Simulation summary

r2SCAN with a full core hole predicts that an O atom (of a hydroxyl; neighbours Zn at 2.00 Å (which has 5 O), In at 2.18 Å (6 O), In at 2.25 Å (6 O); H at 1.007 Å; 1.01 Å from the defect) at interstitial H (charge +1; as a hydroxyl; nearest metals Ga at 2.4 Å, In at 2.5 Å, Zn at 2.6 Å, In at 2.6 Å and Zn at 3.0 Å) in amorphous In-Ga-Zn oxide (In:Ga:Zn = 2:1:1) (remark: such values missed their lab check; a learned potential made the glass) has a chemical shift of the O K absorption edge onset vs. the same atom with the defect absent of 1.67 eV and an O K-edge XAS spectral centroid relative to that of the same atom in the absence of the defect of 1.18 eV. r2SCAN with half a core hole gives an O atom (neighbours Ga at 1.90 Å (which has 4 O), Ga at 1.93 Å (5 O), In at 2.06 Å (4 O); 2.32 Å from the defect) at an O vacancy (charge +2; the missing O was bonded to 1 In, 1 Ga and 1 Zn; nearest metals Ga at 2.1 Å, In at 2.4 Å, Zn at 2.4 Å, Zn at 2.8 Å and In at 3.2 Å) in InGaZnO4 (amorphous, low density, 5.24 g/cm³) (remark: such values missed their lab check; a learned potential made the glass) a chemical shift of the O K absorption edge onset vs. the same atom with the defect absent of -0.73 eV and an O K-edge XAS spectral centroid relative to that of the same atom in the absence of the defect of -0.56 eV. r2SCAN with half a core hole predicts that an O atom (neighbours Ga at 1.89 Å (which has 4 O), Zn at 1.97 Å (4 O), Zn at 2.01 Å (4 O), In at 2.25 Å (6 O); 3.89 Å from the defect) at an O vacancy (charge +2; the missing O was bonded to 1 In, 1 Ga and 1 Zn; nearest metals Zn at 2.7 Å, Zn at 2.7 Å, Ga at 2.8 Å, In at 3.1 Å and Ga at 3.6 Å) in amorphous 2:1:2 indium-gallium-zinc oxide (remark: such values missed their lab check; a learned potential made the glass; includes a lasting rearrangement of the glass) has a chemical shift of the O K absorption edge onset vs. the same atom with the defect absent of 1.08 eV and an O K-edge XAS spectral centroid relative to that of the same atom in the absence of the defect of 0.26 eV. LAK with a full core hole on r2SCAN geometries predicts that an O atom (of a hydroxyl; neighbours Ga at 1.91 Å (which has 5 O), In at 2.32 Å (6 O); H at 0.973 Å; 0.97 Å from the defect) at interstitial H (charge +1; as a hydroxyl; nearest metals Ga at 2.4 Å, In at 2.7 Å, Ga at 2.8 Å, Ga at 3.0 Å and In at 3.2 Å) in amorphous indium gallium oxide with an atomic In:Ga ratio of 2:1 (remark: such values missed their lab check; a learned potential made the glass) has a chemical shift of the O K absorption edge onset vs. the same atom with the defect absent of 1.51 eV and an O K-edge XAS spectral centroid relative to that of the same atom in the absence of the defect of 0.60 eV. r2SCAN with half a core hole predicts that an O atom (of a hydroxyl; neighbours Zn at 1.98 Å (which has 4 O), Zn at 2.00 Å (4 O), Zn at 2.09 Å (4 O); H at 1.022 Å; 1.02 Å from the defect) at interstitial H (charge +1; as a hydroxyl; nearest metals Zn at 2.3 Å, Zn at 2.3 Å, Zn at 2.7 Å, Zn at 2.7 Å and Ga at 2.8 Å) in amorphous 2:1:3 indium-gallium-zinc oxide (remark: such values missed their lab check; a learned potential made the glass) has a chemical shift of the O K absorption edge onset vs. the same atom with the defect absent of 2.17 eV and an O K-edge XAS spectral centroid relative to that of the same atom in the absence of the defect of 1.54 eV. LAK with a full core hole on r2SCAN geometries gives an O atom (of a hydroxyl; neighbours In at 2.24 Å (which has 6 O), In at 2.37 Å (6 O), In at 2.46 Å (6 O); H at 0.971 Å; 0.97 Å from the defect) at interstitial H (charge +1; as a hydroxyl; nearest metals In at 2.7 Å, Zn at 2.7 Å, In at 2.8 Å, In at 2.9 Å and In at 3.2 Å) in amorphous indium zinc oxide with an atomic In:Zn ratio of 5:1 (remark: such values missed their lab check; a learned potential made the glass; includes a lasting rearrangement of the glass) a chemical shift of the O K absorption edge onset vs. the same atom with the defect absent of 1.29 eV and an O K-edge XAS spectral centroid relative to that of the same atom in the absence of the defect of 0.84 eV. LAK with a full core hole on r2SCAN geometries predicts that an O atom (of a hydroxyl; neighbours Ga at 1.93 Å (which has 5 O), Ga at 2.11 Å (6 O), In at 2.62 Å (6 O); H at 0.982 Å; 0.98 Å from the defect) at interstitial H (charge +1; as a hydroxyl; nearest metals Ga at 2.4 Å, In at 2.6 Å, Ga at 2.6 Å, In at 2.9 Å and In at 2.9 Å) in amorphous 3:1:1 indium-gallium-zinc oxide (remark: such values missed their lab check; a learned potential made the glass) has a chemical shift of the O K absorption edge onset vs. the same atom with the defect absent of 1.83 eV and an O K-edge XAS spectral centroid relative to that of the same atom in the absence of the defect of 0.80 eV. r2SCAN with half a core hole gives an O atom (of a hydroxyl; neighbours Ga at 1.91 Å (which has 4 O), In at 2.29 Å (6 O), In at 2.33 Å (6 O); H at 0.991 Å; 0.99 Å from the defect) at interstitial H (charge +1; as a hydroxyl; nearest metals Ga at 2.4 Å, Ga at 2.5 Å, In at 2.5 Å, Ga at 2.6 Å and In at 2.8 Å) in amorphous In-Ga oxide (In:Ga = 1:2) (remark: such values missed their lab check; a learned potential made the glass) a chemical shift of the O K absorption edge onset vs. the same atom with the defect absent of 2.16 eV and an O K-edge XAS spectral centroid relative to that of the same atom in the absence of the defect of 1.34 eV. r2SCAN with a full core hole gives an O atom (neighbours Ga at 1.86 Å (which has 5 O), Ga at 1.89 Å (3 O), In at 2.11 Å (5 O); 2.44 Å from the defect) at an O vacancy (charge 0; the missing O was bonded to 3 Ga; nearest metals Ga at 1.4 Å, Ga at 1.6 Å, Ga at 2.8 Å, Ga at 3.2 Å and Ga at 3.4 Å) in amorphous indium gallium oxide with an atomic In:Ga ratio of 1:5 (remark: such values missed their lab check; a learned potential made the glass) a chemical shift of the O K absorption edge onset vs. the same atom with the defect absent of 0.16 eV and an O K-edge XAS spectral centroid relative to that of the same atom in the absence of the defect of -0.19 eV. LAK with a full core hole on r2SCAN geometries predicts that an O atom (of a hydroxyl; neighbours Zn at 1.98 Å (which has 5 O), Ga at 2.11 Å (5 O), Ga at 2.18 Å (5 O); H at 0.969 Å; 0.97 Å from the defect) at interstitial H (charge +1; as a hydroxyl; nearest metals Ga at 2.4 Å, Zn at 2.4 Å, Ga at 2.6 Å, Ga at 3.1 Å and Ga at 3.2 Å) in amorphous gallium zinc oxide with an atomic Ga:Zn ratio of 5:1 (remark: such values missed their lab check; a learned potential made the glass) has a chemical shift of the O K absorption edge onset vs. the same atom with the defect absent of 1.61 eV and an O K-edge XAS spectral centroid relative to that of the same atom in the absence of the defect of 0.37 eV. r2SCAN with half a core hole predicts that an O atom (neighbours In at 2.15 Å (which has 5 O), In at 2.16 Å (6 O), In at 2.25 Å (4 O), In at 2.34 Å (5 O); 2.33 Å from the defect) at an O vacancy (charge 0; the missing O was bonded to 4 In; nearest metals In at 1.7 Å, In at 2.2 Å, In at 2.3 Å, In at 2.6 Å and In at 3.8 Å) in a-In2O3 (remark: such values missed their lab check; a learned potential made the glass; it may ionize in a larger cell; includes a lasting rearrangement of the glass) has a chemical shift of the O K absorption edge onset vs. the same atom with the defect absent of -0.67 eV and an O K-edge XAS spectral centroid relative to that of the same atom in the absence of the defect of -0.63 eV. r2SCAN with half a core hole gives an O atom (of a hydroxyl; neighbours In at 2.09 Å (which has 5 O), In at 2.19 Å (6 O); H at 0.985 Å; 0.98 Å from the defect) at interstitial H (charge +1; as a hydroxyl; nearest metals In at 2.5 Å, In at 2.7 Å, In at 2.7 Å, In at 2.9 Å and Ga at 2.9 Å) in amorphous 3:2:1 indium-gallium-zinc oxide (remark: such values missed their lab check; a learned potential made the glass) a chemical shift of the O K absorption edge onset vs. the same atom with the defect absent of 2.10 eV and an O K-edge XAS spectral centroid relative to that of the same atom in the absence of the defect of 1.00 eV.